HSE06 gives zinc-blende CuCl (F-43m) (+2% uniaxial strain along [001]) a calculated lowest direct band-gap energy E_dir of 2.432 eV. As measured, unstrained CuCl (F-43m) has a band gap of 3.5 eV (direct).

GLLB-SC gives a 2D sheet of Mg2H2O3 (+3% biaxial strain in its plane) a calculated lowest direct band-gap energy E_dir of 7.565 eV.

PBE gives HfZr2SnSe8 (I-4) an effective mass of electrons of 0.57 m_e.

MACE-MPA-0+D3(BJ) (machine-learned potential) predicts that In2SSe2 (P3m1) has a lowest Γ-point phonon frequency excluding acoustic modes (imaginary reported as negative) of -41.42 1/cm.

PBE predicts that In3PAsSb (Cm) (-2.4% biaxial strain in the (001) plane) has a strain energy Es of 9.085 meV/atom and a mean in-plane stress (negative in compression) of -2.018 GPa.

PBEsol predicts that RbIF2 (R-3m) (on the lattice of CsIF2) has a mean nearest-neighbour (NN) spacing of 2.329 angstrom and an average Rb-site bond length (2 nearest neighbors) of 2.980 angstrom.

PBEsol predicts that ordered W0.5Mo0.5 (Pmmm) (-1.5% biaxial strain in the (100) plane) has a density of states within about 0.2 eV of the Fermi energy of 0.549 states/eV per atom, a strain energy Es of 13.56 meV/atom and a mean in-plane stress (negative in compression) of -9.164 GPa.

LDA predicts that HfTiN (Cmmm) has a density of states within about 0.2 eV of the Fermi energy of 0.469 states/eV per atom.

PBEsol predicts that NaAlTe2 (I4/mcm) (at 1 GPa) has a V/N of 27.0 Å³ per atom.

PBEsol gives ZrSi2O6 (C222) (-2.4% biaxial strain in the (001) plane) (remark: doubtful) a directionally averaged hole effective mass (harmonic mean) of 1.963 m_e.

RPBE predicts that PdAu4Cu3Sn4 (C2/m) (remark: doubtful: it includes the strain energy of another functional's geometry) has a formation energy per atom of -0.13 eV per atom.

PET-OMat-S (machine-learned potential) gives Mg2LaNi9 (R-3m) (+1% biaxial strain in the (0001) plane) a strain energy Es of 1.934 meV/atom and a mean in-plane stress (negative in compression) of 2.235 GPa.

PBE gives VNbO4 (Cmmm) (+2% uniaxial strain along [010]) a total magnetic moment per atom of 0.31 Bohr magnetons per atom.

HSE06@PBE predicts that ordered MgGe0.5Si0.5N2 (Pc) (+2% uniaxial strain along [100]) has a calculated lowest direct band-gap energy E_dir of 5.062 eV.

PET-OMAD-S (machine-learned potential) predicts that SrHg2As2 (P-3m1) has a formation energy per atom of -0.45 eV per atom.

PBE+D3(BJ) predicts that BaGa2As2 (P21/c) (at 3 GPa) has a calculated lowest direct band-gap energy E_dir of 1.260 eV.

HSE06@PBE predicts that Ba3S2Se (P-6m2) has a calculated lowest direct band-gap energy E_dir of 3.102 eV.

PBE+D3(BJ) gives ZrPtS2Se2 (C2/m) a ρ_calc of 6.707 g/cm^3, a mean nearest-neighbour (NN) spacing of 2.493 angstrom, a cell length a of 12.29 angstrom, a b-axis length of 3.682 angstrom, a c of 5.944 angstrom and an interaxial angle β in the conventional cell of 110.7 °.

PBEsol predicts that ordered KTa0.5Nb0.5O3 (R3m) (at 4 GPa) has a calculated band-gap energy of 1.94 eV. When KTa0.5Nb0.5O3 (alloy) at ambient pressure is measured, the band gap is 3.6 eV.

PBEsol+D3(BJ) predicts that Ge3Si3N8 (Pm) (+1% uniaxial strain along [001]) has a directionally averaged hole effective mass (harmonic mean) of 1.218 m_e.

PET-OMat-S (machine-learned potential) gives LaCo2Ge2 (I4/mmm) a V/N of 17.3 Å³ per atom.

SevenNet-l3i5 (machine-learned potential) gives HfZrC2 (P4/nmm) a V/N of 12.9 Å³ per atom.

GW (G0W0 from PBE) gives GaAlN2 (R-3m) (at 3 GPa) a calculated lowest direct band-gap energy E_dir of 4.317 eV.

PBE predicts that Fe5CoB6 (Amm2) (+3.6% biaxial strain in the (100) plane, other dimensions held) has a density of states within about 0.4 eV of the Fermi energy of 0.746 states/eV per atom, a spin polarization near EF of -41.75 %, a largest on-site spin moment of 1.761 μ_B and a mean in-plane stress (negative in compression) of 16.48 GPa.

PBEsol predicts that ordered Hf1.5Zr1.5Al3C5 (P3m1) (at 10 GPa) has a density of states within about 0.4 eV of the Fermi energy of 0.088 states/eV per atom.

r2SCAN gives Y5Al3N8 (C2/m) a V/N of 12.8 Å³ per atom.

PBE gives AgHF2 (R-3m) (remark: doubtful) a lowest Γ-point phonon frequency excluding acoustic modes (imaginary reported as negative) of 83.56 1/cm.

PBEsol gives ordered Sn0.125Si0.875 (Cm) (on the lattice of GeSi7) a mean nearest-neighbour (NN) spacing of 2.325 angstrom and an average Sn-site bond length (4 nearest neighbors) of 2.496 angstrom.

PET-MAD-S 1.6 (machine-learned potential) gives ordered Sn0.25Si0.75 (R3m) (on the lattice of GeSi3) (remark: without LO-TO splitting) a highest phonon wavenumber at q = 0 (without LO–TO splitting) of 545 1/cm.

revPBE+D3 predicts that MgZn2SeTe2 (P3m1) has a formation energy per atom of -0.56 eV per atom.

SevenNet-l3i5 (machine-learned potential) gives B20 CoSi (P213) a V/N of 10.9 Å³ per atom.

SCAN predicts that SiGe2C (P-4m2) has a density of states within about 0.2 eV of the Fermi energy of 0.050 states/eV per atom.